| Formula | System | Theory | Mean atomic charge of In from Bader analysis [e] | Mean atomic charge of Zr from Bader analysis [e] | Mean atomic charge of O from Bader analysis [e] |
|---|---|---|---|---|---|
| In-substituted Pbca ZrO2 (antipolar orthorhombic), In/(all cations) = 6.25%, compensating O vacancy site fraction = 1.56% | +2% biaxial strain relative to the polar phase's (111) plane, lowest-energy orientation for this phase, one Zr30In2O63 SQS cell | r2SCAN+rVV10 | 2.00 | 2.69 | -1.34 |